Simulation summary

Ag3PdSr2Sb4 (P-4m2) | r²SCAN+rVV10 | formation energy -0.53 eV/atom
CuPd5Ni4 (P4/mmm) | r2SCAN | formation energy 0.01 eV/atom
BiY2Cs3Se6 (C2/m) | r²SCAN+rVV10 | formation energy -1.67 eV/atom
Pd9Fe2Sc (P4/mmm) | r2SCAN | formation energy -0.38 eV/atom